Calculated properties

C4H6CuO5 (space group Pmn2_1, orthorhombic) by HSE06 hybrid DFT => computed smallest direct band-gap energy Eg,dir 4.39 eV
GeO4Rb2Tl2 (space group P2_1/m, monoclinic) by r2SCAN+rVV10 => computed smallest direct band-gap energy Eg,dir 2.13 eV, computed E_gap with SO coupling 2.03 eV
CsGaH2 (space group Pnma, orthorhombic) by HSE06 hybrid DFT => computed smallest direct band-gap energy Eg,dir 1.95 eV, computed E_gap with SO coupling 1.95 eV
ILuS (space group Pmmn, orthorhombic) by HSE06 hybrid DFT => computed smallest direct band-gap energy Eg,dir 3.41 eV, computed E_gap with SO coupling 3.21 eV, computed Eg^dir (with SOC) 3.21 eV
BeSe2Zn (space group Pmn2_1, orthorhombic) by HSE06 hybrid DFT => computed smallest direct band-gap energy Eg,dir 3.37 eV, computed E_gap with SO coupling 3.29 eV
Fe2O6W (space group Pbcn, orthorhombic) by HSE06 hybrid DFT => computed smallest direct band-gap energy Eg,dir 2.89 eV, computed E_gap with SO coupling 2.88 eV
F9Na2Rb3U (space group P-3m1, trigonal) by HSE06 hybrid DFT => computed smallest direct band-gap energy Eg,dir 3.65 eV
C10H10B2N4 (space group P2_1/m, monoclinic) by HSE06 hybrid DFT => computed smallest direct band-gap energy Eg,dir 5.23 eV, computed E_gap with SO coupling 5.19 eV
V3Se2S2 (space group C2/m) by HSE06 hybrid DFT => computed smallest direct band-gap energy Eg,dir 0.77 eV
Cs2Li2Se4Si (space group P-1, triclinic) by HSE06 hybrid DFT => computed smallest direct band-gap energy Eg,dir 3.42 eV, computed E_gap with SO coupling 3.29 eV
Cl2O4Sr3Zn2 (space group I4/mmm, tetragonal) by HSE06 hybrid DFT => computed smallest direct band-gap energy Eg,dir 2.93 eV, computed E_gap with SO coupling 1.91 eV
Ba2H7InO7 (space group C2/c, monoclinic) by HSE06 hybrid DFT => computed smallest direct band-gap energy Eg,dir 5.45 eV, computed E_gap with SO coupling 5.43 eV
AsLi (space group P2_1/c, monoclinic) by HSE06 hybrid DFT => computed smallest direct band-gap energy Eg,dir 1.24 eV, computed E_gap with SO coupling 0.99 eV
C18H28F6O6Zn (space group P-1, triclinic) by r2SCAN+rVV10 => computed smallest direct band-gap energy Eg,dir 3.24 eV
V3P6O20 (space group C2221) by HSE06 hybrid DFT => computed smallest direct band-gap energy Eg,dir 1.98 eV
Rb3TlIn2O6 (space group C2/m) by HSE06 hybrid DFT => computed smallest direct band-gap energy Eg,dir 2.94 eV, computed E_gap with SO coupling 2.84 eV, computed Eg^dir (with SOC) 2.93 eV